Calculated properties

formula, space group, system, theory, remark, result
Sc5GaN6, C2/m, -, MACE-MPA-0 (machine-learned potential), without LO-TO splitting, highest Γ-point phonon frequency 627 cm^-1
InNi2Zr2, "Cmmm, no. 65", -, PET-OMat-S (machine-learned potential), -, mean atomic volume 17.8 A^3/atom
(10-10) SiO2 surface, "R32, no. 155", d_slab = 4.6 Å, r2SCAN, -, mean nearest-neighbour distance 1.602 Å; film thickness (nucleus to nucleus) 2.339 Å; shortest interatomic distance d_min 1.526 Å
Al7Ni, "Fm-3m, no. 225", "Si atom occupying an Al lattice site (next to 12 Al), substitution level 1/28", r2SCAN, -, electronic DOS in a window of about ±0.4 eV centered on the Fermi energy 0.399 states/eV per atom
Tl6Sr3As4P2, "P-1, no. 2", -, LDA, doubtful: it includes the strain energy of another functional's geometry, "energy of mixing ΔE_mix (reference states: SrTl2As2 and SrTl2P2, both in space group R-3m) 1.127 meV/atom"
(100) Be2RaP2 surface, "I4/mmm, no. 139", d_slab = 7.5 Å, r2SCAN, -, valence band maximum below the vacuum level 4.15 eV
ScYSb2, -, "slab cut parallel to the (001) plane, thickness ≈ 8 Å, indexed as {110} in the underlying cubic cell, As substituted for the outermost Sb", r2SCAN, -, valence band maximum below the vacuum level 3.81 eV
(100) In2AuBaGe surface, "I4mm, no. 107", d_slab = 7.0 Å, r2SCAN, -, mean nearest-neighbour distance 2.874 Å; film thickness (nucleus to nucleus) 5.328 Å; shortest interatomic distance d_min 2.583 Å
CrW2Se4Te2, "P3m1, no. 156", -, v2-sregTM, not the ground state; doubtful, calculated largest energy gap near the Fermi level 0.679 eV; calculated energy gap between occupied and unoccupied states 0.679 eV
(11-20) AlIn3O6 surface, "P-6m2, no. 187", d_slab = 3.4 Å, PBEsol, -, CBM depth below vacuum 4.93 eV
W5Ta2, "R-3m, no. 166", "Hf atom occupying a W lattice site (next to 4 Ta and 4 W), substitution level 1/20", OFR2, -, electronic DOS in a window of about ±0.4 eV centered on the Fermi energy 0.507 states/eV per atom
(001) Sc2Y3 surface, "C2/c, no. 15", d_slab = 8.3 Å, PBEsol, -, work function Φ 3.18 eV